First-principles data

| compound | space group | theory | density [g/cm³] | energy above competing phases [meV/atom] | cohesive energy [eV/atom] | states at Fermi level [per eV per atom] |
|---|---|---|---|---|---|---|
| Nb2Zn3Al | R-3m, #166 | r²SCAN | 7.57 | -4 | 3.80 | 0.50 |